Co2Si-type Sr2Ge, with the lattice vectors of Sr2Si by DFT-PBEsol => theoretical minimum direct band gap 0.273 eV
BaPb2Te2Se (space group Immm, orthorhombic), with the lattice vectors of SrPb2Te2Se by RS-DDH => theoretical minimum direct band gap 1.668 eV